{"compound": "BaMnCoP2", "space_group": "I-4m2", "method": "PBEsol", "elastic constant C33 [GPa]": 118.8, "elastic constant C44 [GPa]": 57.79, "VRH Poisson's ratio": 0.240, "longitudinal acoustic velocity (polycrystalline average) [km s⁻¹]": 5.459, "transverse elastic wave velocity in the polycrystal [km s⁻¹]": 3.194, "elastic Debye temperature θD [K]": 407.3}
{"compound": "LaScPt2Ga2", "space_group": "P-3m1", "method": "PBEsol", "elastic constant C33 [GPa]": 127.5, "elastic constant C44 [GPa]": 17.58, "directionally averaged bare plasma frequency [eV]": 4.104, "bare in-plane plasma frequency ωp,ab [eV]": 4.060, "bare c-axis plasma frequency ωp,c [eV]": 4.190, "direction-averaged ρλ [10⁻¹⁶ Ω m²]": 15.25}
{"compound": "Mg4Au2In", "space_group": "R-3m", "method": "PBEsol", "elastic constant C33 [GPa]": 92.30, "elastic constant C44 [GPa]": 23.54, "VRH Poisson's ratio": 0.348, "longitudinal acoustic velocity (polycrystalline average) [km s⁻¹]": 3.570, "transverse elastic wave velocity in the polycrystal [km s⁻¹]": 1.725, "elastic Debye temperature θD [K]": 212.6}
{"compound": "Be2Zn5S5Te2", "space_group": "R3m", "method": "PBEsol", "elastic constant C33 [GPa]": 151.2, "elastic constant C44 [GPa]": 25.28, "VRH Poisson's ratio": 0.304, "longitudinal acoustic velocity (polycrystalline average) [km s⁻¹]": 4.985, "transverse elastic wave velocity in the polycrystal [km s⁻¹]": 2.644, "elastic Debye temperature θD [K]": 323.4}
{"compound": "LiCo2P2", "space_group": "I4/mmm", "method": "HSE06", "elastic constant C33 [GPa]": 325.6, "elastic constant C44 [GPa]": 65.72, "VRH Poisson's ratio": 0.254, "longitudinal acoustic velocity (polycrystalline average) [km s⁻¹]": 7.472, "transverse elastic wave velocity in the polycrystal [km s⁻¹]": 4.291, "elastic Debye temperature θD [K]": 620.1}
{"compound": "BaSnWO6", "space_group": "P312", "method": "PBEsol", "elastic constant C33 [GPa]": 87.73, "elastic constant C44 [GPa]": 30.01, "VRH Poisson's ratio": 0.324, "longitudinal acoustic velocity (polycrystalline average) [km s⁻¹]": 4.592, "transverse elastic wave velocity in the polycrystal [km s⁻¹]": 2.342, "elastic Debye temperature θD [K]": 312.7}
{"compound": "KSrSCl", "space_group": "R3m", "method": "PBEsol", "elastic constant C33 [GPa]": 38.08, "elastic constant C44 [GPa]": 16.55, "VRH Poisson's ratio": 0.255, "longitudinal acoustic velocity (polycrystalline average) [km s⁻¹]": 4.196, "transverse elastic wave velocity in the polycrystal [km s⁻¹]": 2.406, "elastic Debye temperature θD [K]": 258.5}
{"compound": "HfSeH2", "space_group": "R3m", "method": "vdW-DF3-opt1", "elastic constant C33 [GPa]": 253.9, "elastic constant C44 [GPa]": 55.59, "VRH Poisson's ratio": 0.229, "longitudinal acoustic velocity (polycrystalline average) [km s⁻¹]": 4.871, "transverse elastic wave velocity in the polycrystal [km s⁻¹]": 2.889, "elastic Debye temperature θD [K]": 418.3}
{"compound": "Sn2CSi5", "space_group": "P-42m", "method": "HSE06", "elastic constant C33 [GPa]": 155.5, "elastic constant C44 [GPa]": 68.78, "VRH Poisson's ratio": 0.258, "hardness (Vickers, empirical estimate) [GPa]": 7.996, "longitudinal acoustic velocity (polycrystalline average) [km s⁻¹]": 6.353, "transverse elastic wave velocity in the polycrystal [km s⁻¹]": 3.627}
{"compound": "Pt2SSe2Te", "space_group": "P3m1", "method": "BEEF-vdW", "elastic constant C33 [GPa]": 10.54, "elastic constant C44 [GPa]": 6.01, "VRH Poisson's ratio": 0.234}
{"compound": "t-zirconia", "system": "at 15 GPa", "method": "PBEsol", "elastic constant C33 [GPa]": 455.6, "elastic constant C44 [GPa]": 66.98, "VRH Poisson's ratio": 0.317, "longitudinal acoustic velocity (polycrystalline average) [km s⁻¹]": 7.939, "transverse elastic wave velocity in the polycrystal [km s⁻¹]": 4.109, "elastic Debye temperature θD [K]": 627.9, "expt.": "ZrO2 (P42/nmc) at ambient pressure: Poisson's ratio 0.31 (298 K, partially stabilised with 3 mol% Y2O3); ZrO2 (phase not stated) at ambient pressure: longitudinal speed of sound 7020 m/s (ceramic, sample density 5.70 g/cm3), transverse speed of sound 3660 m/s (ceramic, sample density 5.70 g/cm3)"}
{"compound": "Y2SiSe", "space_group": "I41/amd", "method": "PBEsol", "elastic constant C33 [GPa]": 179.7, "elastic constant C44 [GPa]": 30.80, "VRH Poisson's ratio": 0.240, "longitudinal acoustic velocity (polycrystalline average) [km s⁻¹]": 5.304, "transverse elastic wave velocity in the polycrystal [km s⁻¹]": 3.102, "elastic Debye temperature θD [K]": 357.1}
{"compound": "SrZnGaGe2", "space_group": "I-4m2", "method": "r2SCAN", "elastic constant C33 [GPa]": 80.45, "elastic constant C44 [GPa]": 36.63, "directionally averaged bare plasma frequency [eV]": 4.864, "bare in-plane plasma frequency ωp,ab [eV]": 5.606, "bare c-axis plasma frequency ωp,c [eV]": 2.848, "direction-averaged ρλ [10⁻¹⁶ Ω m²]": 19.85}
{"compound": "Cd4SnTe5", "space_group": "R-3m", "method": "PBEsol", "elastic constant C33 [GPa]": 83.07, "elastic constant C44 [GPa]": 28.57, "VRH Poisson's ratio": 0.299, "longitudinal acoustic velocity (polycrystalline average) [km s⁻¹]": 3.483, "transverse elastic wave velocity in the polycrystal [km s⁻¹]": 1.864, "elastic Debye temperature θD [K]": 204.9}
{"compound": "SnGe3C6", "space_group": "I-4m2", "method": "GFN1-xTB (tight binding)", "elastic constant C33 [GPa]": 337.6, "elastic constant C44 [GPa]": 139.7, "VRH Poisson's ratio": 0.252, "hardness (Vickers, empirical estimate) [GPa]": 17.41, "longitudinal acoustic velocity (polycrystalline average) [km s⁻¹]": 7.588, "transverse elastic wave velocity in the polycrystal [km s⁻¹]": 4.371}
{"compound": "NaCdAs", "space_group": "P-6m2", "method": "LDA", "elastic constant C33 [GPa]": 36.82, "elastic constant C44 [GPa]": 0.56, "VRH Poisson's ratio": 0.393}
{"compound": "Mg4RhAg", "space_group": "P4/mmm", "method": "N12", "elastic constant C33 [GPa]": 73.63, "elastic constant C44 [GPa]": 63.20, "VRH Poisson's ratio": 0.272, "longitudinal acoustic velocity (polycrystalline average) [km s⁻¹]": 4.900, "transverse elastic wave velocity in the polycrystal [km s⁻¹]": 2.741, "elastic Debye temperature θD [K]": 348.6}
{"compound": "LiCdSBr", "space_group": "P3m1", "method": "PBEsol", "elastic constant C33 [GPa]": 45.25, "elastic constant C44 [GPa]": 8.40, "VRH Poisson's ratio": 0.363, "longitudinal acoustic velocity (polycrystalline average) [km s⁻¹]": 3.644, "transverse elastic wave velocity in the polycrystal [km s⁻¹]": 1.692, "elastic Debye temperature θD [K]": 194.2}
{"compound": "MgHfAu4Zn2", "space_group": "P4/mmm", "method": "PBEsol", "elastic constant C33 [GPa]": 141.5, "elastic constant C44 [GPa]": 50.79, "VRH Poisson's ratio": 0.403, "longitudinal acoustic velocity (polycrystalline average) [km s⁻¹]": 3.432, "transverse elastic wave velocity in the polycrystal [km s⁻¹]": 1.385, "elastic Debye temperature θD [K]": 182.4}
{"compound": "LaYAl2", "space_group": "P4/mmm", "method": "HSE06", "elastic constant C33 [GPa]": 91.30, "elastic constant C44 [GPa]": 61.76, "VRH Poisson's ratio": 0.229}
{"compound": "Cd2AsI", "space_group": "I-42d", "method": "PBEsol+D3", "elastic constant C33 [GPa]": 57.58, "elastic constant C44 [GPa]": 12.29, "VRH Poisson's ratio": 0.408, "longitudinal acoustic velocity (polycrystalline average) [km s⁻¹]": 3.159, "transverse elastic wave velocity in the polycrystal [km s⁻¹]": 1.246, "elastic Debye temperature θD [K]": 133.5}
{"compound": "CdScAu2Si2", "space_group": "P-6m2", "method": "HSE06", "elastic constant C33 [GPa]": 126.0, "elastic constant C44 [GPa]": 46.99, "VRH Poisson's ratio": 0.302, "longitudinal acoustic velocity (polycrystalline average) [km s⁻¹]": 4.285, "transverse elastic wave velocity in the polycrystal [km s⁻¹]": 2.284, "elastic Debye temperature θD [K]": 289.6}
{"compound": "CdSnPAs", "space_group": "R3m", "method": "PBEsol", "elastic constant C33 [GPa]": 92.53, "elastic constant C44 [GPa]": 17.84, "VRH Poisson's ratio": 0.327, "longitudinal acoustic velocity (polycrystalline average) [km s⁻¹]": 4.025, "transverse elastic wave velocity in the polycrystal [km s⁻¹]": 2.040, "elastic Debye temperature θD [K]": 227.8}
{"compound": "Ba2SF2", "space_group": "P-3m1", "method": "vdW-DF-C09", "elastic constant C33 [GPa]": 90.35, "elastic constant C44 [GPa]": 28.67, "VRH Poisson's ratio": 0.307, "longitudinal acoustic velocity (polycrystalline average) [km s⁻¹]": 4.364, "transverse elastic wave velocity in the polycrystal [km s⁻¹]": 2.303, "elastic Debye temperature θD [K]": 264.5}
{"compound": "CaAuZn2Ge", "space_group": "I4mm", "method": "PBEsol", "elastic constant C33 [GPa]": 136.6, "elastic constant C44 [GPa]": 29.52, "directionally averaged bare plasma frequency [eV]": 5.742, "bare in-plane plasma frequency ωp,ab [eV]": 4.986, "bare c-axis plasma frequency ωp,c [eV]": 7.014, "direction-averaged ρλ [10⁻¹⁶ Ω m²]": 13.43}
{"compound": "YAg2Si2", "space_group": "I4/mmm", "method": "PBEsol", "elastic constant C33 [GPa]": 196.0, "elastic constant C44 [GPa]": 72.49, "directionally averaged bare plasma frequency [eV]": 4.379, "bare in-plane plasma frequency ωp,ab [eV]": 4.505, "bare c-axis plasma frequency ωp,c [eV]": 4.117, "direction-averaged ρλ [10⁻¹⁶ Ω m²]": 21.19}
{"compound": "LiCa2SbO", "space_group": "P4/mmm", "method": "PBEsol", "elastic constant C33 [GPa]": 96.52, "elastic constant C44 [GPa]": 55.58, "VRH Poisson's ratio": 0.186, "longitudinal acoustic velocity (polycrystalline average) [km s⁻¹]": 5.697, "transverse elastic wave velocity in the polycrystal [km s⁻¹]": 3.539, "elastic Debye temperature θD [K]": 432.5}
{"compound": "Ta2FeZn3", "space_group": "R-3m", "method": "PBEsol", "remark": "not the ground state", "elastic constant C33 [GPa]": 303.1, "elastic constant C44 [GPa]": 107.7, "highest phonon frequency at q = 0 for the cell used in the calculation [cm-1]": 383.0, "highest spin magnetic moment among all atomic sites [Bohr magnetons]": 1.343, "VRH Poisson's ratio": 0.264, "longitudinal acoustic velocity (polycrystalline average) [km s⁻¹]": 4.988}
{"compound": "CaAu4ZnIn", "space_group": "I-4m2", "method": "PBEsol", "elastic constant C33 [GPa]": 177.3, "elastic constant C44 [GPa]": 16.33, "VRH Poisson's ratio": 0.396, "longitudinal acoustic velocity (polycrystalline average) [km s⁻¹]": 3.300, "transverse elastic wave velocity in the polycrystal [km s⁻¹]": 1.369, "elastic Debye temperature θD [K]": 172.9}
{"compound": "GaAl2BAs4", "space_group": "R3m", "method": "PBEsol", "elastic constant C33 [GPa]": 175.7, "elastic constant C44 [GPa]": 39.99, "VRH Poisson's ratio": 0.263, "hardness (Vickers, empirical estimate) [GPa]": 6.733, "longitudinal acoustic velocity (polycrystalline average) [km s⁻¹]": 5.609, "transverse elastic wave velocity in the polycrystal [km s⁻¹]": 3.183}
{"compound": "SrPt2Hg3", "space_group": "P6/mmm", "method": "r2SCAN", "elastic constant C33 [GPa]": 177.3, "elastic constant C44 [GPa]": 31.96, "VRH Poisson's ratio": 0.378, "longitudinal acoustic velocity (polycrystalline average) [km s⁻¹]": 3.008, "transverse elastic wave velocity in the polycrystal [km s⁻¹]": 1.334, "elastic Debye temperature θD [K]": 158.4}
{"compound": "RbHgBiF6", "space_group": "P312", "method": "PBEsol", "elastic constant C33 [GPa]": 16.75, "elastic constant C44 [GPa]": 9.24, "VRH Poisson's ratio": 0.338, "longitudinal acoustic velocity (polycrystalline average) [km s⁻¹]": 2.457, "transverse elastic wave velocity in the polycrystal [km s⁻¹]": 1.215, "elastic Debye temperature θD [K]": 146.8}